Simulation summary

| Compound | Symmetry | Case | Functional | Remark | Result |
|---|---|---|---|---|---|
| barium molybdenum oxide BaMo$_{2}$O$_{4}$ | Imma, No. 74 | - | PBEsol+DMFT | - | largest persistent d-electron local moment in the paramagnet 2.697 Bohr magnetons; largest instantaneous d-shell magnetic moment 2.884 Bohr magnetons |
| TiPtGe | P-6m2 | - | PBEsol+DMFT | - | largest persistent d-electron local moment in the paramagnet 0.167 Bohr magnetons; largest instantaneous d-shell magnetic moment 1.632 Bohr magnetons; quasiparticle mass enhancement 1.161 |
| Ba$_{2}$MnO$_{2}$Cl$_{2}$ | I4/mmm, No. 139 | - | PBEsol+DMFT | not the ground state | largest persistent d-electron local moment in the paramagnet 4.819 Bohr magnetons; largest instantaneous d-shell magnetic moment 4.838 Bohr magnetons |
| Li3RhO4 | Cmmm | - | PBEsol+DMFT | - | largest persistent d-electron local moment in the paramagnet 1.109 Bohr magnetons; largest instantaneous d-shell magnetic moment 1.705 Bohr magnetons |
| TaNbWMo | P4mm | - | PBEsol+DMFT | - | largest persistent d-electron local moment in the paramagnet 0.055 Bohr magnetons; largest instantaneous d-shell magnetic moment 1.738 Bohr magnetons; quasiparticle mass enhancement 1.043 |
| TiPt2Se5Te | Cm | on the lattice of ZrPt2Se5Te | PBEsol+DMFT | - | largest persistent d-electron local moment in the paramagnet 0.060 Bohr magnetons; largest instantaneous d-shell magnetic moment 1.474 Bohr magnetons |
| BaPd2Sn2 | C2/m | +0.8% uniaxial strain along [100] | PBEsol+DMFT | - | largest persistent d-electron local moment in the paramagnet 0.013 Bohr magnetons; largest instantaneous d-shell magnetic moment 0.634 Bohr magnetons; quasiparticle mass enhancement 1.006 |
| Cd$_{2}$TiSe$_{2}$S$_{2}$ | Fmm2, No. 42 | - | PBEsol+DMFT | - | largest persistent d-electron local moment in the paramagnet 0.000 Bohr magnetons; largest instantaneous d-shell magnetic moment 1.471 Bohr magnetons |
| BNbO$_{4}$ | F$\bar{4}$3m, No. 216 | +1% biaxial strain in the (001) plane | PBEsol+DMFT | - | largest persistent d-electron local moment in the paramagnet 0.000 Bohr magnetons; largest instantaneous d-shell magnetic moment 1.413 Bohr magnetons |
| PdAgO2 | Pmmm | - | PBEsol+DMFT | - | largest persistent d-electron local moment in the paramagnet 0.030 Bohr magnetons; largest instantaneous d-shell magnetic moment 0.869 Bohr magnetons; quasiparticle mass enhancement 1.016 |
| scandium hafnium titanium oxide ScHfTi$_{2}$O$_{4}$ | P2/m, No. 10 | - | PBEsol+DMFT | - | largest persistent d-electron local moment in the paramagnet 0.632 Bohr magnetons; largest instantaneous d-shell magnetic moment 1.654 Bohr magnetons; quasiparticle mass enhancement 1.535 |
| Ru-Ti-Al compound RuTiAl | I4mm, No. 107 | +4.5% shear strain between [110] and [001] | PBEsol+DMFT | - | largest persistent d-electron local moment in the paramagnet 0.298 Bohr magnetons; largest instantaneous d-shell magnetic moment 1.613 Bohr magnetons; quasiparticle mass enhancement 1.228 |
| lithium niobium telluride Li$_{3}$NbTe$_{4}$ | P$\bar{4}$3m, No. 215 | - | PBEsol+DMFT | - | largest persistent d-electron local moment in the paramagnet 0.000 Bohr magnetons; largest instantaneous d-shell magnetic moment 1.715 Bohr magnetons |
| YRu$_{2}$GeSi | Fmm2, No. 42 | - | PBEsol+DMFT | - | largest persistent d-electron local moment in the paramagnet 0.043 Bohr magnetons; largest instantaneous d-shell magnetic moment 1.436 Bohr magnetons; quasiparticle mass enhancement 1.088 |
| titanium niobium oxide TiNbO$_{4}$ | I$\bar{4}$m2, No. 119 | -1% uniaxial strain along [001] | PBEsol+DMFT | - | largest persistent d-electron local moment in the paramagnet 0.720 Bohr magnetons; largest instantaneous d-shell magnetic moment 1.346 Bohr magnetons; quasiparticle mass enhancement 2.840 |
| Na$_{2}$MnGeS$_{4}$ | I$\bar{4}$, No. 82 | - | PBEsol+DMFT | - | largest persistent d-electron local moment in the paramagnet 4.751 Bohr magnetons; largest instantaneous d-shell magnetic moment 4.777 Bohr magnetons |